{"formula": "orthorhombic Ti4MgN5", "sg": "Immm, No. 71", "case": "(001)-oriented surface, film thickness 7.5 Å", "xc": "HISS", "remark": "doubtful: it includes the strain energy of another functional's geometry", "surface energy [J/m²]": 3.42}
{"formula": "rhombohedral Mn2MgF6", "sg": "R-3, No. 148", "case": "(0001)-oriented surface, film thickness 5.1 Å", "xc": "PBEsol", "surface energy [J/m²]": 0.07}
{"formula": "hexagonal TlPdGd", "sg": "P-62m, No. 189", "case": "(10-10)-oriented surface, film thickness 20.0 Å", "xc": "PBEsol", "surface energy [J/m²]": 1.25}
{"formula": "Sc4Ir2Pt", "sg": "R-3m", "case": "(10-11) surface, 11.5 Å film", "xc": "r2SCAN", "surface energy [J/m²]": 1.77}